Computed values

orthorhombic ordered GaSe0.5S0.5 (Pnma, orthorhombic) by r2SCAN+D4 => net magnetic moment μ 0.00 μB per atom
orthorhombic barium oxide (Ba2O) (Ibam, orthorhombic) by HSE06 => net magnetic moment μ 0.00 μB per atom